vdW-DF2 predicts that the (110) surface of NbV4W5 (P4/mmm) (6.5 Å film) has a vacuum work function of 4.97 eV.
r²SCAN+SOC gives the (10-10) surface of Li2IrSi3 (P63/mmc) (8.6 Å film) a vacuum work function of 3.91 eV.
GGA-PBEsol gives the (101) surface of Nb2Si (I4/mcm) (7.8 Å film) a vacuum work function of 3.99 eV.
HSE gives a (100)-oriented Ti2NbZn surface (I4/mmm) (7.9 Å thick layer) a vacuum work function of 4.11 eV.